Calculated properties

ScMg2Cu (I4/mmm, no. 139), spin-orbit: if heavy by phonons alone in r2SCAN, at 300 K => resistivity due to phonon scattering at 300 K, calculated with the r2SCAN functional and any correction for spin-orbit interaction 19.72 μΩ-cm, r2SCAN electron mean free path at 300 K, including any spin-orbit correction 6.4 nm
Ta3Cu (P4/mmm, no. 123), spin-orbit: if heavy by the Boltzmann equation for a metal (on r2SCAN's electron-phonon coupling, with PBEsol's spin-orbit correction) => resistivity due to phonon scattering at 300 K, calculated with the r2SCAN functional and any correction for spin-orbit interaction 38.81 μΩ-cm, ρph(300 K) along the most conductive axis 34.55 μΩ-cm, resistivity anisotropy ρ_max/ρ_min 1.49, r2SCAN electron mean free path at 300 K, including any spin-orbit correction 3.0 nm, τ_Drude (300 K, r2SCAN, SOC-corrected where applicable) 6.1 fs, r2SCAN resistivity of a square wire of width 8 nm at 300 K, including any spin-orbit correction 41.9 μΩ-cm
Ho3RuC4 (C2/m, no. 12), spin-orbit: if heavy by phonons alone in r2SCAN, at 300 K => resistivity due to phonon scattering at 300 K, calculated with the r2SCAN functional and any correction for spin-orbit interaction 65.75 μΩ-cm, r2SCAN electron mean free path at 300 K, including any spin-orbit correction 4.1 nm
ScMg8 (Cmcm, no. 63), spin-orbit: if heavy by phonons alone in r2SCAN, at 300 K => resistivity due to phonon scattering at 300 K, calculated with the r2SCAN functional and any correction for spin-orbit interaction 16.51 μΩ-cm, r2SCAN electron mean free path at 300 K, including any spin-orbit correction 11.4 nm